NbP (110) surface in I4_1md, film 8.2 angstroms in thickness | PBEsol | ⟨d_NN⟩ 2.461 Å | film thickness (nucleus to nucleus) 7.149 Å | shortest interatomic distance d_min 2.381 Å
NbW2Si6 (001) surface in Fmmm, film 6.8 angstroms in thickness | PBEsol | ⟨d_NN⟩ 2.554 Å | film thickness (nucleus to nucleus) 4.711 Å | shortest interatomic distance d_min 2.502 Å
rutile WO2 in P42/mnm, (100) surface, 4.9 Å film | LDA | ⟨d_NN⟩ 1.929 Å | film thickness (nucleus to nucleus) 5.111 Å | shortest interatomic distance d_min 1.929 Å
MoNiSi, thin film exposing the (110) face, ~10 Å thick, indexed on the ordered crystal's axes, outermost Mo replaced by Nb | PBE | ⟨d_NN⟩ 2.375 Å | thickness t measured between outermost atomic centres 8.085 Å | nearest-neighbor distance between a substituted site and the rest of the film 2.374 Å
ordered Mg0.5Cd0.5ScV (100) surface in Cmmm, film 7.6 angstroms in thickness | PBEsol | ⟨d_NN⟩ 2.606 Å | film thickness (nucleus to nucleus) 6.329 Å | shortest interatomic distance d_min 2.190 Å
In2AlPSb2 (010) surface in Imm2, film 4.4 angstroms in thickness | PBEsol | ⟨d_NN⟩ 2.574 Å | film thickness (nucleus to nucleus) 4.368 Å | shortest interatomic distance d_min 2.422 Å
Ca2N (11-20) surface in R-3m, film 8.9 angstroms in thickness | PBEsol | ⟨d_NN⟩ 2.264 Å | film thickness (nucleus to nucleus) 7.054 Å | shortest interatomic distance d_min 2.185 Å
ordered Hf0.5Zr0.5Se2 (11-20) surface in R-3m, film 7.5 angstroms in thickness | PBE | ⟨d_NN⟩ 2.649 Å | film thickness (nucleus to nucleus) 5.391 Å | shortest interatomic distance d_min 2.626 Å
CoNi2Si6 (10-10) surface in P-3m1, film 9.9 angstroms in thickness | PBE | ⟨d_NN⟩ 2.300 Å | film thickness (nucleus to nucleus) 8.754 Å | shortest interatomic distance d_min 2.240 Å
periclase (MgO), (001)-oriented surface, film 4.2 angstroms in thickness | PBE | ⟨d_NN⟩ 2.124 Å | film thickness (nucleus to nucleus) 2.188 Å | shortest interatomic distance d_min 2.124 Å
ordered HgS0.2Se0.8 (11-20) surface in R3m, film 8.6 angstroms in thickness | PBEsol | ⟨d_NN⟩ 2.563 Å | film thickness (nucleus to nucleus) 7.008 Å | shortest interatomic distance d_min 2.479 Å
rock-salt PbSe (001) surface in Fm-3m, film 9.3 angstroms in thickness | PBEsol | ⟨d_NN⟩ 2.958 Å | film thickness (nucleus to nucleus) 5.982 Å | shortest interatomic distance d_min 2.925 Å
ordered GaP0.5As0.5, thin film exposing the (100) face, ~8 Å slab cut parallel to {11-20} of the hexagonal parent structure, with N occupying the outermost As sites | PBE | ⟨d_NN⟩ 2.149 Å | thickness t measured between outermost atomic centres 6.021 Å | nearest-neighbor distance between a substituted site and the rest of the film 1.884 Å
InCl (100) surface in Cmcm, film 4.3 angstroms in thickness | r²SCAN | ⟨d_NN⟩ 2.821 Å | film thickness (nucleus to nucleus) 2.177 Å | shortest interatomic distance d_min 2.821 Å
α-LaC2 (001) surface, film 6.5 angstroms in thickness | PBEsol | ⟨d_NN⟩ 1.691 Å | film thickness (nucleus to nucleus) 4.445 Å | shortest interatomic distance d_min 1.296 Å
hexagonal GeO2 (0001) surface, film 7.7 angstroms in thickness | PBE | ⟨d_NN⟩ 1.784 Å | film thickness (nucleus to nucleus) 5.626 Å | shortest interatomic distance d_min 1.757 Å